| Crystal | Space group | Case | Functional | Remark | Result |
|---|---|---|---|---|---|
| tetragonal Ti₂RuAl | P4/mmm, no. 123 | Ga_Al, 12.5% Ga substitution | PBEsol | - | ⟨d⟩ from the doped site to its 14 NNs 2.856 Å; per-atom volume change ΔV/V0 -0.151 % |
| NbW2CrP2 | P4mm | Hf substituting for Nb, 1 in 4 | PBE | doubtful: the cell, or its vacuum, may be too small for this result | ⟨d⟩ from the doped site to its 14 NNs 2.865 Å |